transition-state theory on optB88-vdW//r2SCAN+rVV10 run on amorphous Si3N4 film surface with NH2 and NH site densities of 4.3 and 4.3 nm⁻², respectively, reaction N-H* + TiCl4 → N-TiCl3* + HCl at a full inhibitor layer of acetic acid (bound by AcOH + NH2* → C2H3O2* + NH3; 4.3 per nm²), A = 1.16 nm², P = 10 Pa (remark: not checked against measurements; its edge-sharing tetrahedra may be unusually reactive; one patch of a glass that a learned potential made; the slab has a lower form; with estimated vibrations) finished: log10 of the net rate per site in s⁻¹, ignoring competing reactions (150 °C) = -3.1, log10 of the net rate per site in s⁻¹, ignoring competing reactions (250 °C) = -2.5, log10 of the net rate per site in s⁻¹, ignoring competing reactions (350 °C) = -2.2
PBE0-D3(BJ) on r2SCAN+rVV10 geometries run on Si40C44H60 model of a-SiC:H at 42 at% H, one He atom (remark: not checked against measurements; the glass is a bond-switching model) finished: barrier to permeation (highest point of the easiest path through the glass, relative to the free gas, median over 5 cells) = 0.51 eV, barrier to diffusion (highest point of the easiest path through the glass, relative to the lowest site, median over 5 cells) = 0.54 eV
a collision-limit estimate on PBE0-D3(BJ) run on gas-phase reaction AsH2Cl → AsH2 + Cl (remark: not checked against measurements) finished: log10 of an upper bound on the high-pressure rate constant in s⁻¹ (200 °C) = -17.9, log10 of an upper bound on the high-pressure rate constant in s⁻¹ (300 °C) = -11.9, log10 of an upper bound on the high-pressure rate constant in s⁻¹ (400 °C) = -7.7
ωB97M-V/SMD//B3LYP-D4 with 12 explicit outer waters run on reduction half-cell [Pd(OH)3(H2O)3]⁺ + 2 e⁻ ⇌ [Pd(OH)3(H2O)]⁻ + 2 H2O (aqueous) (remark: the method's mean absolute error on like measurements is 0.19 V) finished: standard reduction potential vs SHE = 1.24 V
G0W0 from r2SCAN + r2SCAN+rVV10 relaxation energies run on monoclinic As2Se3 (P2_1/c, No. 14), Sn_Se defect, Wyckoff position 4e, coordinated by 2 As at 2.41 Å on average (remark: a charge may not be stable; not converged with the cell's size; not checked against measurements) finished: transition level above valence band (+2/+1) = 0.87 eV, transition level above valence band (+1/0) = 0.75 eV, transition level above valence band (0/-1) = 1.78 eV, transition level above valence band (-1/-2) = 1.85 eV
transition-state theory on rev-vdW-DF2//r2SCAN+rVV10 run on H-terminated Si(100)-(2×1), one H per dimer atom, etch step (*Si)2SiF2 + HF(g) + H2O(g) → (*Si)SiF3 + *SiH + H2O(g) (HF breaking the Si-Si back bond, with H2O as the proton's relay; once the site has reacted with 1 HF), 1.18 nm² surface cell (remark: r2SCAN+rVV10 missed its lab check on barriers) finished: log10 of the rate constant of crossing the barrier in s⁻¹ (from the adsorbed state, 25 °C) = -8.6, log10 of the rate constant of crossing the barrier in s⁻¹ (from the adsorbed state, 250 °C) = -0.3, log10 of the rate constant of crossing the barrier in s⁻¹ (from the adsorbed state, 600 °C) = 4.2
PBE0-D3(BJ) run on gaseous NbCl4Br finished: dipole moment = 0.31 D, HOMO energy = -8.77 eV, calculated HOMO-LUMO gap = 4.49 eV, zero-point energy = 16.5 kJ/mol, standard entropy at 298 K = 413 J/(mol K), harmonic wavenumber of the strongest infrared band = 402 cm-1
r2SCAN-D4/SMD//B3LYP-D4 run on the aqueous cleavage of the Si-O bond of Si(OH)F2-OSiH3 (a cluster model of SiO2) by HF2⁻, 1 further explicit water, etchant at 1 mol/L, associative path (remark: this method missed its lab check; with so few waters the separated reactants lie too high, so the etchant seems too reactive) finished: Gibbs energy of the reactant complex relative to the separated reactants (25 °C) = 4.8 kJ/mol, Gibbs energy of the first transition state relative to the separated reactants (Si-F forms and H transfer, 25 °C) = 12.0 kJ/mol, Gibbs energy of the intermediate relative to the separated reactants (adduct, 25 °C) = -11.7 kJ/mol, Gibbs energy of the second transition state relative to the separated reactants (Si-O breaks and H transfer, 25 °C) = 23.1 kJ/mol, Gibbs energy of the product complex relative to the separated reactants (25 °C) = -27.1 kJ/mol
HSE06 (partly with r2SCAN force constants) + T-matrix and Boltzmann transport run on ZnInGaO4 (R3m, No. 160), Ca_Ga defect, ordered host, defect charge -1, carrier scattering of phonons omitted, direction-averaged (remark: the same calculation in r2SCAN missed its lab check on dopants that give free carriers; the defect's scattering is probably a little low; the real, disordered material conducts heat much less well) finished: threshold defect concentration (lowering the lattice thermal conductivity at 300 K by 10%) = 9.7e+19 cm⁻³
DD-PBE0 on r2SCAN geometries run on interstitial Zn in amorphous Si4O5N2, charge q = 0, average of all cells (remark: not checked against measurements; a learned potential made the glass) finished: barrier to migrate 10 Å from its lowest site = 2.41 eV
r2SCAN+rVV10//rev-vdW-DF2 run on atomic I adsorbed on Mo/N-terminated β-Mo2N(001) (remark: the same calculation in rev-vdW-DF2 missed its lab check on binding energies) finished: harmonic free energy of adsorption at 10 Pa (200 °C) = -2.99 eV, harmonic free energy of adsorption at 10 Pa (300 °C) = -2.78 eV, harmonic free energy of adsorption at 10 Pa (400 °C) = -2.58 eV
r2SCAN on r2SCAN+rVV10 geometries run on unsupported (111) nanosheet comprising 2 cationic layers of orthorhombic Pca21-ZrO2, bulk P ∥ c, clean slab (remark: not checked against measurements; includes the effect of the field from its faces' net charge) finished: excess energy per surface area (mean of both faces, relative to the crystal) = 1.230 J/m², energy relative to the bulk monoclinic (P21/c) phase = 928.3 meV per cation
r2SCAN meta-GGA run on 4H-SiC, F_C–v_C pair, 4H structure, charge state -1, at the carbon site coordinated by 4 silicon atoms at 1.89 Å (remark: such values missed their lab check; the frozen core may make Si's shifts 10 to 20% too large) finished: initial-state Si 2p binding-energy shift from the perfect crystal (one atom 1.0 Å from the defect's centre) = -0.85 eV, initial-state Si 2p binding-energy shift from the perfect crystal (one atom 2.5 Å from the defect's centre) = -0.22 eV, initial-state Si 2p binding-energy shift from the perfect crystal (mean over 2 atoms 2.6 Å from the defect's centre, the lower in value of 2 sorts there) = -0.79 eV, initial-state Si 2p binding-energy shift from the perfect crystal (one atom 2.6 Å from the defect's centre, the higher in value of 2 sorts there) = -0.34 eV, initial-state Si 2p binding-energy shift from the perfect crystal (one atom 3.1 Å from the defect's centre) = -0.57 eV, initial-state Si 2p binding-energy shift from the perfect crystal (one atom 3.2 Å from the defect's centre) = -0.27 eV
r2SCAN+rVV10 run on Si0.5Ge0.5(100)-(2×1) slab whose dimer atoms each carry one H, reaction Si-H* + SiH(NMe2)3 → Si-SiH(NMe2)2* + HNMe2 (ligand exchange on a hydrogen-ended surface), 1.22 nm² surface cell (remark: not checked against measurements; includes a rearrangement after desorption; one random arrangement of the alloy) finished: desorption energy of the gaseous product = -0.14 eV
DFT-LDA run on Hf0.5Zr0.5O2 (polar orthorhombic, No. 29) doped with Ba and Ta on 6.25% and 12.5% of the cation sites respectively, at zero stress, single quasirandom Hf13Zr13Ta4Ba2O64 supercell without domain walls, tensor axes: 1 long axis, 3 along P (P = 0 in fluorite) (remark: not checked against measurements) finished: elastic constant C44 = 86 GPa, elastic constant C55 = 87 GPa, elastic constant C66 = 114 GPa
DFT (PBEsol) run on ZrO2 (polar orthorhombic, No. 29) doped with Lu and Nb on 6.25% and 6.25% of the cation sites respectively, unstressed, one Zr28Lu2Nb2O64 SQS, uniform polarization inversion, SA-type oxygen displacement across the cation planes, Pbcm structure on the path (remark: the same calculation in r2SCAN+rVV10 missed its lab check; real films switch at far lower fields) finished: intrinsic coercive field from the path's steepest slope (forward) = 14.4 MV/cm, intrinsic coercive field from the path's steepest slope (backward) = 14.4 MV/cm
HSE06 hybrid DFT run on Mn_Zr point defect in suspended monolayer 1T-ZrS2 (remark: such sites, shapes and spins missed their lab check) finished: net spin moment (charge +2) = 3 μB, distance from the Mn atom to its nearest neighbour, S (charge +2) = 2.35 Å, Bader charge of the Mn atom (charge +2) = 1.33 e, net spin moment (charge +1) = 4 μB, distance from the Mn atom to its nearest neighbour, S (charge +1) = 2.37 Å, Bader charge of the Mn atom (charge +1) = 1.32 e
r2SCAN+rVV10//rev-vdW-DF2 run on Mo(N(CH3)2)4 adsorbed on Mo(110) (remark: the same calculation in rev-vdW-DF2 missed its lab check; some starts fell apart, so it may be short-lived) finished: adsorption energy (negative if bound) = -4.40 eV, formation energy (against Mo(s), CH4(g), NH3(g) and H2(g)) = 5.84 eV
r2SCAN meta-GGA run on wurtzite ZnO (P6_3mc, No. 186), Mg_Zn defect, charge state 0 finished: Bader charge of O (mean over 4 atoms 2.0 Å from the defect's centre) = -1.36 e, Bader charge of Zn (mean over 11 atoms 3.2 Å from the defect's centre) = 1.27 e, Bader charge of O (one atom 3.2 Å from the defect's centre) = -1.28 e, Bader charge of O (mean over 2 atoms 3.8 Å from the defect's centre) = -1.27 e, Bader charge of O (one atom 5.0 Å from the defect's centre) = -1.27 e
PBEsol ΔSCF on r2SCAN+rVV10 geometries run on TiN(111) with a complete O monolayer at the would-be N positions and 1/3 ML of H bound to O, N atom (in C5H9N2, which has no bond to the surface; bonded to 3 C; one of 2 alike) of reacted 1,3-dimethylimidazol-2-ylidene (turned into C5H9N2 (with H from the slab, with no bond to the surface)), 1.08 nm⁻² coverage (remark: its lab check passed, but had no case like this; an idealized termination; other products may be lower; the hole is probably overscreened in this small cell; a charge-transfer final state, so the main line may lie higher) finished: core-level N 1s binding energy (from the Fermi level, calibrated to one measured line) = 401.98 eV, core-level N 1s binding-energy shift (relative to the substrate's own line) = 4.55 eV
DFT-LDA run on wurtzite ZnO doped with Hf (4.17% of cation sites), charge-compensated by cation vacancies (4.17% of cation sites), cell and ions relaxed to zero stress, single Zn44Hf2O48 SQS cell (remark: not checked against measurements) finished: static permittivity perpendicular to c (at fixed strain) = 9.54, static permittivity along c (at fixed strain) = 11.19
a collision-limit estimate on r2SCAN-D4//PBE0-D3(BJ) with Lindemann falloff run on the gas-phase reaction Al(CH3CH2CH2CH2)(CH3)2 → Al(CH3CH2CH2CH2)(CH3) + CH3 (remark: not checked against measurements) finished: log10 of an upper bound on the rate constant in s⁻¹ (300 °C, in 100 Pa of N2) = -11.0
HSE06 hybrid DFT run on interstitial H near the SiO2/4H-SiC interfaces on both polar faces, 4.7 Å into the 4H-SiC from interface 2, the C face, (000-1), of 4H-SiC against SiO2, bonded to 1 C + 1 Si at charge +1, bonded to 3 Si at charge -1 (remark: one site in one model) finished: net spin moment (charge state 0) = 1 μB, intrinsic atomic orbital (IAO) charge of the H atom (charge state 0) = 0.01 e, largest Hirshfeld spin of one atom, on H (charge state 0) = 0.27 μB
r2SCAN+rVV10//rev-vdW-DF2 run on SiH2N(C(CH3)(NCH(CH3)2))(CH(CH3)2)* → SiHN(C(CH3)(NCH(CH3)2))(CH(CH3)2)* + H* on Co(0001) (remark: the same calculation in rev-vdW-DF2 missed its lab check; its magnetic state may differ from rev-vdW-DF2's; the barrier may be far too high, as the path may not begin at the reactant's lowest pose) finished: activation barrier from the adsorbed reactant = 0.76 eV